Computed values

We ran PBE0-D3(BJ)//ωB97X-D3(BJ) on the gas-phase ion-pair formation e⁻ + ZnEt(nBu) → ZnEt⁻ + nBu⁺ (rearranged) + e⁻ (remark: not checked against measurements) and found that its thermodynamic threshold (T = 0 K) is 9.06 eV.
When an adlayer of AlF on Al-terminated Al3Ti(110) (1.4 nm² cell) is calculated with r2SCAN+rVV10//rev-vdW-DF2 (remark: not checked against measurements; at best metastable in rev-vdW-DF2), the mean adsorption energy (per adsorbate, negative for favorable adsorption) at a surface density of 10.7 nm⁻² is -2.37 eV and the mean adsorption energy (per adsorbate, negative for favorable adsorption) at a surface density of 12.9 nm⁻² is -2.19 eV.
We ran optB88-vdW//rev-vdW-DF2 on WH2Cp2 adsorbed on W(110) (remark: the same calculation in rev-vdW-DF2 missed its lab check on binding energies; some starts fell apart, so it may be short-lived) and found that its ΔG_ads (harmonic approximation, 200 °C, 10 Pa) is -3.52 eV, its ΔG_ads (harmonic approximation, 300 °C, 10 Pa) is -3.24 eV and its ΔG_ads (harmonic approximation, 400 °C, 10 Pa) is -2.96 eV.
We ran HSE06 on r2SCAN geometries on the Frank–Shockley partial in In1 N1 (P6₃mc) (Burgers vector b = 1/6⟨2-203⟩, dislocation line ∥ ⟨11-20⟩, stacking fault plane (0001), most stable core found, periodic dipole array, core–core distance 15 Å) (remark: this method missed its lab check; the cell has little or no gap, so it may not be converged; bands overlap or are partly filled) and found that its HOMO position above bulk Ev, both cores considered, bulk bandgap 0.68 eV is 1.50 eV and its E_LUMO − E_VBM(bulk), lowest over both cores (bulk Eg = 0.68 eV) is 1.58 eV.
When the Hᵢ–Hᵢ center in 2H-AlN (charge -1, spin 1/2, about C3v symmetry, nucleus: Al with 4 N at 1.87 to 1.90 Å, 3.67 Å from the atom with the most spin, mean of 3 alike) is calculated with DD-PBE0 on HSE06 geometries (remark: this charge is never the stable one; the isotropic part lacks core polarization), the isotropic hyperfine parameter a for ²⁷Al is 3.63 MHz and the ²⁷Al anisotropic hyperfine constant b (A∥ = a + 2b) is 0.43 MHz.
When surface-bound PF₃ on the mixed Al/Ir-terminated (110) plane of IrAl (simulation cell of 1.02 nm² in the surface plane) is calculated with rev-vdW-DF2 (remark: a forced packing, past saturation), the work function at an adsorbate density of 6.8 nm⁻² is 4.97 eV, the Δq_Bader per adsorbate (mean, negative for electron gain) at 6.8 nm⁻² is -0.01 e, the work function at an adsorbate density of 7.8 nm⁻² is 5.04 eV and the Δq_Bader per adsorbate (mean, negative for electron gain) at 7.8 nm⁻² is -0.11 e.
When the gas-phase dissociative electron attachment e⁻ + ZnEt(OSiMe3) → Zn(OSiMe3)⁻ + C2H5 is calculated with ωB97M-V//ωB97X-D3(BJ) (remark: not checked against measurements), the thermodynamic threshold (T = 0 K) is 1.05 eV.
When the reaction BH3(g) → BH2* + H* (dissociative adsorption; BH2 goes to the As atom and H to the Si atom) at the two atoms of one dimer (bare Si and bare As) on 2×1 reconstruction of the clean Si(001) surface (2.36 nm² slab cell) is calculated with rev-vdW-DF2//r2SCAN+rVV10 (remark: r2SCAN+rVV10 missed its lab check on barriers; a barrierless path may exist; a higher saddle may lie on the way; other bonds change too; the saddle may be that of another motion), the ΔE‡_rev is 0.66 eV.
When an adsorbate layer of CH₃ on NbSi₂(101̄2) with Si termination (simulation cell of 1.53 nm² in the surface plane) is calculated with rev-vdW-DF2 (remark: not checked against measurements; the surface itself rearranges; at best metastable in rev-vdW-DF2; may be far too high, as forms that rebuild the surface were set aside), the mean adsorption energy (per adsorbate, negative for favorable adsorption) at a surface density of 11.1 nm⁻² is -1.82 eV and the mean adsorption energy (per adsorbate, negative for favorable adsorption) at a surface density of 11.7 nm⁻² is -1.68 eV.
When a Zn atom (neighbours O at 1.92, 1.97 and 1.98 Å; nearest metal Zn at 2.87 Å; 1.93 Å from the defect) at an O vacancy (charge +1; the missing O was bonded to 1 In and 2 Zn; nearest metals Zn at 1.9 Å, Zn at 1.9 Å, In at 2.3 Å, Zn at 2.8 Å and Zn at 3.1 Å) in a-In–Ga–Zn–O with cation ratio In:Ga:Zn = 5:1:6 is calculated with LAK on r2SCAN geometries (remark: not checked against measurements; a learned potential made the glass; it may ionize in a larger cell; the isotropic part lacks core polarization; this form is never the stable one in HSE06), the isotropic part of the ⁶⁷Zn hyperfine interaction is 157 MHz, the principal value of A(⁶⁷Zn) with the smallest magnitude is 147 MHz, the ⁶⁷Zn HFC tensor principal value of intermediate magnitude is 150 MHz and the ⁶⁷Zn hyperfine principal value (largest in magnitude) is 173 MHz.
When the band of the antisymmetric Si-O stretch of O bonded to two Si (one mode per cell) at the reacting site after the step O-H* + Si(nPr)(OMe)3 → O-Si(nPr)(OMe)2* + MeOH on α-cristobalite SiO2(101) with 4.9 single silanols per nm² (1.6 nm² cell) is calculated with GGA-PBEsol (remark: not checked against measurements; the product may have lower forms), the IR band intensity per simulation cell (electric field along the surface normal) is 160 km/mol.
When the reaction [C4H10N]H* + Ru(EtCp)2 → [C4H10N]Ru(EtCp)* + EtCpH (Ru(EtCp)2 = bis(ethylcyclopentadienyl)ruthenium) at a full inhibitor layer of butylamine (bound by BuNH2 → C4H11N*; 1.7 per nm²) on a-Si₃N₄ with 4.3 NH₂/nm² and 4.3 NH/nm² (lateral cell area: 1.16 nm²) is calculated with HSE06-D3(BJ)//r2SCAN+rVV10 (remark: not checked against measurements; a spectator ligand has slipped on or left its metal; an unconfirmed saddle; its edge-sharing tetrahedra may be unusually reactive; one patch of a glass that a learned potential made; other bonds change too; the slab has a lower form), the apparent activation energy relative to the separated reactants is 2.67 eV and the transition-state energy relative to the adsorbed state is 3.78 eV.
When the reaction Ru(EtCp)(dmpd) → C14H19Ru* + H* (by C-H scission; Ru(EtCp)(dmpd) = (2,4-dimethylpentadienyl)(ethylcyclopentadienyl)ruthenium) at a full inhibitor layer of pyridine (bound by pyridine → pyridine*; 2.5 per nm²) on clean Ru(0001) surface (at a gas pressure of 10 Pa, in a 1.57 nm² simulation cell) is calculated with transition-state theory on r2SCAN+rVV10 (remark: not checked against measurements; assumes that the H is carried off; with estimated vibrations), the base-10 logarithm of the per-site net rate in s⁻¹ at 150 °C, assuming no competing reactions is -10.4, the base-10 logarithm of the per-site net rate in s⁻¹ at 250 °C, assuming no competing reactions is -8.6 and the base-10 logarithm of the per-site net rate in s⁻¹ at 350 °C, assuming no competing reactions is -7.4.
We ran scalar-relativistic Hartree-Fock on an isolated pair of neutral As and Os atoms (lowest electronic state found, relative to the separate atoms) (remark: not checked against measurements) and found that its interaction energy at a separation of 0.8 Å is 509.2 eV and its interaction energy at a separation of 0.9 Å is 313.7 eV.
We ran r2SCAN on r2SCAN+rVV10 geometries on La_Zr–V_O pair at the 180° (010) DW in polar o-phase ZrO₂ (Pca2_1) (tetragonal distortion in phase across the boundary, polar layers not offset, net charge +1, pair at nonpolar parent coordinates (0, 0, 0) and (-0.25, -0.25, -0.25), O site of coordination number 3, 54 Å² of boundary per pair) (remark: not checked against measurements; the defect's form is only metastable; uncorrected for its images' field, which can attract the wall; the defect changes its form as the wall passes) and found that its abs(ΔE) between the two domains is 0.248 eV.
When Hf₀.₅Zr₀.₅O₂:Y (Pca2₁, 6.25% cation-site substitution, 1.56% of O sites vacant for charge balance) (coherent with the (001) plane of the polar phase at +2% biaxial strain, in its own most stable orientation, one SQS supercell (Hf₁₅Zr₁₅Y₂O₆₃)) is calculated with HSE06 on r2SCAN+rVV10 geometries (remark: not checked against measurements), the ΔE_HOMO relative to the polar Pca2_1 film, aligned at the anions is -0.02 eV and the conduction-band-minimum shift from the polar Pca21 film's value, anion-aligned is 0.05 eV.
When diffusion of the Ni self-interstitial along the coincidence interface of Si-terminated NiSi2(111) with Si-terminated 3C-SiC(111) (9:13 coincidence cell, rotation angle 13.9°, SiC strained by 2.9% and 2.9%) is calculated with r²SCAN (remark: this method missed its lab check; an idealized interface; the defect's lowest form includes an antisite, and might come apart), the E_segr vs the same defect in bulk NiSi₂ (<0 = bound) is -1.60 eV.
When the gas-phase reaction W(NMe2)5 → WH(NMe2)4 + MeN=CH2 is calculated with ωB97M(2)//PBE0-D3(BJ) (remark: not checked against measurements; the saddle lies below the separated products), the Δ‡H at 298 K (one step) is 127.2 kJ mol⁻¹.
We ran RPBE//rev-vdW-DF2 on AlH₂Cl on the (111) surface of copper (remark: the same calculation in rev-vdW-DF2 missed its lab check on binding energies) and found that its ΔG_ads (harmonic approximation, 200 °C, 10 Pa) is 0.24 eV, its ΔG_ads (harmonic approximation, 300 °C, 10 Pa) is 0.49 eV and its ΔG_ads (harmonic approximation, 400 °C, 10 Pa) is 0.74 eV.
We ran B3LYP-D4/C-PCM with no outer waters on the neutral complex [TaO(C₂HO₄)(C₂O₄)(H₂O)₂] in water (pentagonal bipyramidal, singlet, ligand bound by 4 carboxyl O, protonated at carboxyl O; ligand, in any protonation state: oxalate) and found that its min. Ta–O bond length (ligand carboxyl O) is 2.077 Å, its longest bond distance between Ta and a carboxyl O of the ligand is 2.252 Å, its length of the terminal Ta–oxo bond is 1.743 Å, its shortest tantalum–water bond length is 2.190 Å and its length of the longest tantalum–water bond is 2.325 Å.
We ran r²SCAN on an O atom (bonded to 2 In and 1 Ga; 3.77 Å from the defect) at an O vacancy (charge +2; the missing O was bonded to 1 Ga and 2 Zn; nearest metals Zn at 1.9 Å, Zn at 2.0 Å, Ga at 2.2 Å, Zn at 3.3 Å and Ga at 3.5 Å) in amorphous InGaZnO4 of low density (5.24 g/cm³) (remark: such values missed their lab check; a learned potential made the glass; the sign means little, as η is near 1) and found that its nuclear quadrupole coupling constant C_Q of ¹⁷O is -3.63 MHz and its electric field gradient asymmetry parameter is 0.96.
We ran rev-vdW-DF2 on NCH2CH2N adsorbed on Al/Ni-terminated NiAl(110) (remark: this method missed its lab check) and found that its formation energy taking NH₃(g), CH₄(g) and H₂(g) as reference states is 1.84 eV.
We ran optB88-vdW//rev-vdW-DF2 on MoOCl₄* dissociation to MoCl₄* + O* over O-precovered (12.1 nm⁻²), Si-terminated tetragonal MoSi₂(112) (simulation cell of 1.24 nm² in the surface plane) (remark: the same calculation in rev-vdW-DF2 missed its lab check on clean surfaces' barriers; the layer has a lower arrangement that the search missed; the barrier may be too high, as the path starts above the reactants' lowest state; the surface itself rearranges; may include a further rebuilding of the surface; it binds differently on the clean surface; the clean surface's value is doubtful) and found that its coverage-induced shift of the transition-state energy from its clean-surface value, both relative to the gas phase is 3.38 eV.
When gaseous LaH(NHMe)2 (name: hydridobis(methylamido)lanthanum) is calculated with ωB97X-D3(BJ), the La Hirshfeld charge is 0.85 e, the charge from Hirshfeld population analysis on the lone H bound to the central La is -0.31 e and the Hirshfeld charge on each methylamido ligand is -0.27 e.